Simulation summary

When tetragonal SrGa3Ge [I4mm] (wavelength: 633, thickness: 10) is calculated with r²SCAN+rVV10, for the best-conducting or the mean polarisation, the lowest plasmon energy for the most conductive or the average polarisation is 13.27 eV.

When cubic Mg3TiNi2 [Fd-3m] is calculated with r²SCAN, for the best-conducting or the mean polarisation (remark: above a zero of ε1 at 0.51 eV that is too damped to count), the lowest plasmon energy for the most conductive or the average polarisation is 12.99 eV.

When hexagonal Nb6GaC4 [P6_3/mmc] is calculated with r²SCAN, for the best-conducting or the mean polarisation (remark: above a zero of ε1 at 0.75 eV that is too damped to count), the lowest plasmon energy for the most conductive or the average polarisation is 21.87 eV.

When orthorhombic Mn2Pt5Zn [Pbam] is calculated with r²SCAN, for the best-conducting or the mean polarisation (remark: above a zero of ε1 at 1.30 eV that is too damped to count), the lowest plasmon energy for the most conductive or the average polarisation is 21.92 eV.

When cubic Ni3Si [Pm-3m] is calculated with r²SCAN, for the best-conducting or the mean polarisation (remark: above a zero of ε1 at 0.23 eV that is too damped to count), the lowest plasmon energy for the most conductive or the average polarisation is 20.18 eV.

We ran r²SCAN, for the best-conducting or the mean polarisation on Zr5BSb3 [P63/mcm] (remark: above a zero of ε1 at 0.26 eV that is too damped to count) and found that its lowest plasmon energy for the most conductive or the average polarisation is 17.53 eV.

We ran r²SCAN, for the best-conducting or the mean polarisation on orthorhombic ScHfSi2 [Amm2] (remark: above a zero of ε1 at 1.65 eV that is too damped to count) and found that its lowest plasmon energy for the most conductive or the average polarisation is 17.67 eV.

We ran r²SCAN+rVV10, for the best-conducting or the mean polarisation on monoclinic ZrCo3Si2 [C2/m] (remark: above a zero of ε1 at 2.41 eV that is too damped to count) and found that its lowest plasmon energy for the most conductive or the average polarisation is 19.91 eV.

When rhombohedral MgSb3O6 [R-3] is calculated with r²SCAN+rVV10, for the best-conducting or the mean polarisation, the lowest plasmon energy for the most conductive or the average polarisation is 1.00 eV.

When Ir2HfSi [Pnma] is calculated with r²SCAN, for the best-conducting or the mean polarisation (remark: above a zero of ε1 at 0.90 eV that is too damped to count), the lowest plasmon energy for the most conductive or the average polarisation is 23.73 eV.

When tetragonal CoGa3 [P4_2/mnm] is calculated with r²SCAN, for the best-conducting or the mean polarisation (remark: above a zero of ε1 at 0.30 eV that is too damped to count), the lowest plasmon energy for the most conductive or the average polarisation is 14.71 eV.

When triclinic Na13Cd2 [P-1] is calculated with r²SCAN+rVV10, for the best-conducting or the mean polarisation, the lowest plasmon energy for the most conductive or the average polarisation is 6.71 eV.